First-principles data

When an In atom (with a share of the trapped electrons; neighbours O at 2.12, 2.19, 2.27, 2.34 and 2.37 Å; nearest metal Ga at 2.76 Å; 2.04 Å from the defect) at an O vacancy (charge 0; the missing O was bonded to 2 In and 1 Ga; nearest metals Ga at 1.1 Å, In at 2.0 Å, In at 3.0 Å, Zn at 3.2 Å and In at 3.6 Å) in amorphous phase of InGaZnO$_4$ (270 K/ps quench) is calculated with r2SCAN (remark: such values missed their lab check, which had only other elements; a learned potential made the glass; includes a lasting rearrangement of the glass), the quadrupole coupling C_Q of ¹¹⁵In is 275 MHz and the field-gradient asymmetry η is 0.39.